Computed values

Formula & Symmetry & System & Functional & Remark & Highest phonon wavenumber at q = 0 (without LO–TO splitting) [cm^-1] \\
\hline
Cd$_2$AsCl & I-42d, #122 & - & HISS & without LO-TO splitting & 254 \\
In4AlP3Sb2 & Imm2 & at 6 GPa & r²SCAN & without LO-TO splitting & 410 \\
intermetallic Ta$_3$Mo$_5$ & Amm2, #38 & - & PBEsol & without LO-TO splitting & 254 \\
HfSi$_5$C$_6$ & R3, #146 & under biaxial strain of +3% in the (0001) plane & PBEsol & without LO-TO splitting & 824 \\